First-principles data

At the DFT-r2SCAN level, Yb2P2O7 (#12) shows an average partial charge on ytterbium by Bader partitioning of 1.69 e, an average partial charge on phosphorus by Bader partitioning of 3.89 e and an average partial charge on oxygen by Bader partitioning of -1.59 e. According to DFT-r2SCAN, Zn3Ni4Nb2 (#164) has an average partial charge on niobium by Bader partitioning of 1.15 e, an average partial charge on nickel by Bader partitioning of -0.57 e and an average partial charge on zinc by Bader partitioning of -0.01 e. According to DFT-r2SCAN, VCrMn2Se6 (#146) has an average partial charge on manganese by Bader partitioning of 1.19 e, an average partial charge on chromium by Bader partitioning of 1.24 e, an average partial charge on vanadium by Bader partitioning of 1.37 e and an average partial charge on selenium by Bader partitioning of -0.83 e. At the DFT-r2SCAN level, CrY2S4 (#29) shows an average partial charge on yttrium by Bader partitioning of 2.04 e, an average partial charge on chromium by Bader partitioning of 1.22 e and an average partial charge on sulfur by Bader partitioning of -1.32 e. At the DFT-r2SCAN level, GaZn6Rh2 (#12) shows an average partial charge on rhodium by Bader partitioning of -0.70 e, an average partial charge on zinc by Bader partitioning of 0.16 e and an average partial charge on gallium by Bader partitioning of 0.43 e. According to DFT-r2SCAN, Al9Ir3Gd2 (#63) has an average partial charge on gadolinium by Bader partitioning of 1.39 e, an average partial charge on iridium by Bader partitioning of -5.02 e and an average partial charge on aluminum by Bader partitioning of 1.37 e. According to DFT-r2SCAN, K2Pr2IrO7 (R-3c) has an average partial charge on potassium by Bader partitioning of 0.85 e, an average partial charge on praseodymium by Bader partitioning of 2.20 e, an average partial charge on iridium by Bader partitioning of 2.22 e and an average partial charge on oxygen by Bader partitioning of -1.19 e. According to r2SCAN+rVV10, C24H30Cl2N6Pd (#2) has an average partial charge on nitrogen by Bader partitioning of -1.32 e, an average partial charge on hydrogen by Bader partitioning of 0.06 e, an average partial charge on palladium by Bader partitioning of 0.58 e, an average partial charge on carbon by Bader partitioning of 0.28 e and an average partial charge on chlorine by Bader partitioning of -0.58 e. At the DFT-r2SCAN level, Zn3Rh4Cr (#123) shows an average partial charge on chromium by Bader partitioning of 1.02 e, an average partial charge on rhodium by Bader partitioning of -0.58 e and an average partial charge on zinc by Bader partitioning of 0.43 e. At the r2SCAN+rVV10 level, C26H38N4O8P2 (#2) shows an average partial charge on carbon by Bader partitioning of 0.10 e, an average partial charge on hydrogen by Bader partitioning of 0.19 e, an average partial charge on phosphorus by Bader partitioning of 3.64 e, an average partial charge on oxygen by Bader partitioning of -1.45 e and an average partial charge on nitrogen by Bader partitioning of -1.34 e. According to DFT-r2SCAN, NbTiLaO6 (#5) has an average partial charge on lanthanum by Bader partitioning of 2.29 e, an average partial charge on titanium by Bader partitioning of 2.33 e, an average partial charge on niobium by Bader partitioning of 2.84 e and an average partial charge on oxygen by Bader partitioning of -1.24 e. At the DFT-r2SCAN level, Ca2AuZn2P3 (P63/mmc) shows an average partial charge on calcium by Bader partitioning of 1.46 e, an average partial charge on gold by Bader partitioning of -0.70 e, an average partial charge on zinc by Bader partitioning of 0.63 e and an average partial charge on phosphorus by Bader partitioning of -1.16 e. At the r2SCAN+rVV10 level, C24H44N2O4 (#2) shows an average partial charge on carbon by Bader partitioning of 0.25 e, an average partial charge on hydrogen by Bader partitioning of 0.04 e, an average partial charge on oxygen by Bader partitioning of -1.25 e and an average partial charge on nitrogen by Bader partitioning of -1.31 e. At the r2SCAN+rVV10 level, ZnPtSrBa (#160) shows an average partial charge on barium by Bader partitioning of 0.97 e, an average partial charge on strontium by Bader partitioning of 0.85 e, an average partial charge on platinum by Bader partitioning of -1.68 e and an average partial charge on zinc by Bader partitioning of -0.14 e. According to r2SCAN+U, RhCrCa2O6 (#14) has an average partial charge on calcium by Bader partitioning of 1.60 e, an average partial charge on chromium by Bader partitioning of 1.99 e, an average partial charge on rhodium by Bader partitioning of 1.69 e and an average partial charge on oxygen by Bader partitioning of -1.15 e. At the DFT-r2SCAN level, Zr6NbAu5 (Cmmm) shows an average partial charge on zirconium by Bader partitioning of 1.44 e, an average partial charge on niobium by Bader partitioning of -0.47 e and an average partial charge on gold by Bader partitioning of -1.64 e.